Simulation summary

* bixbyite In$_2$O$_3$, oxygen interstitial, charge -2, C3 symmetry, local vibrational mode: the 2nd highest of 3, mostly of atoms other than the defect's O: RPBE at r2SCAN's lattice (remark: its lab check passed, but had no case like this) harmonic vibrational frequency (80-site supercell, single k-point) 686 cm^-1
* pristine Ir(111), band of the Ir-O stretch of O bonded to Ir and Ru (2 modes per cell) at the reacting site after the step RuO4 → RuO3* + O*, computational cell 1.0 nm² in area: r2SCAN+rVV10 (remark: such values missed their lab check in r2SCAN+rVV10; the product may have lower forms) harmonic band position averaged over modes with intensities as weights 481 cm^-1
* β-phase Si$_3$N$_4$ (0001) surface with areal densities of 6.0 NH$_2$/nm² and 6.0 NH/nm², gain peak (mostly the symmetric C-H stretch of CH2 bonded to C and Ru) in the infrared difference spectrum (after less before, reacting groups only, field normal to the surface, 20 cm-1 line width) of the step Ru(dmbd)(CO)3 → Ru(dmbd)(CO)2* + CO (dmbd = 2,3-dimethylbutadiene), computational cell 1.5 nm² in area: r2SCAN+rVV10 (remark: such values missed their lab check in r2SCAN+rVV10; the product may have lower forms) ω$_{harm}$ 3079 cm^-1
* pristine Ru(0001), band of the rock of CH2 bonded to C and Ru (mixed with the skeletal bend at CH bonded to two C, Pt and Ru; Ru-C stretch of CH bonded to two C, Pt and Ru; the lower in wavenumber of 2 such; one mode per cell) at the reacting site after the step Pt(MeCp)Me3 → C9H15Pt* + H* (Pt(MeCp)Me3 dissociates at a C-H bond of the ring's methyl), computational cell 1.0 nm² in area: rev-vdW-DF2 (remark: such values missed their lab check in r2SCAN+rVV10; the product may have lower forms) ω$_{harm}$ 316 cm^-1
* SiO$_2$(101) (α-cristobalite, 4.9 single silanols/nm²), band of the bend of OH bonded to Hf and Si (one mode per cell) at the reacting site before the step O-HfCl3* + H2O2 → O-HfCl2(OOH)* + HCl (earlier: HfCl4 binds at O-H and loses Cl as HCl), computational cell 1.6 nm² in area: HSE06-D3(BJ) (remark: such values missed their lab check in r2SCAN+rVV10) ω$_{harm}$ 1129 cm^-1
* Si(100)-(2×1), with one OH and one H on each dimer, and every OH on the same side of the row, band of the bend of OH bonded to Si (mixed with the Si-O stretch of OH bonded to Si; motion of the slab's own bonds; one mode per cell) at the reacting site after the step O-H* + HfCl4 → O-HfCl3* + HCl, 1.2 nm² cell: r2SCAN+rVV10 (remark: the product may have lower forms) ω$_{harm}$ 888 cm^-1
* α-Al$_2$O$_3$(0001) (hydroxylated, bridging OH: 15.3 nm⁻²), band of the antisymmetric C-H stretch of CH3 bonded to Al (4 modes per cell) at the reacting site after the step O-SiMe3* + AlMe3 → O-AlMe2* + SiMe4 (earlier: SiMe3(NMe2) binds at O-H and loses NMe2 as HNMe2), computational cell 1.4 nm² in area: GGA-PBEsol (remark: such values missed their lab check in r2SCAN+rVV10; the product may have lower forms) harmonic band position averaged over modes with intensities as weights 3004 cm^-1
* amorphous InGaZnO4 with 6.9 OH per nm², band of the Ga-O stretch of OH bonded to two Ga (mixed with the In-O stretch of OH bonded to Ga and In; the lower in wavenumber of 2 such; one mode per cell) at the reacting site after the step O-GaMe2* + H2O → O-GaMe(OH)* + CH4 (earlier: GaMe3 binds at O-H and loses Me as CH4), 1.2 nm² cell: r2SCAN+rVV10 (remark: such values missed their lab check in r2SCAN+rVV10; one small patch, and a learned potential made the glass; the product may have lower forms; less sure, as it couples to atoms that were held) ω$_{harm}$ 426 cm^-1, harmonic frequency with H replaced by D 403 cm^-1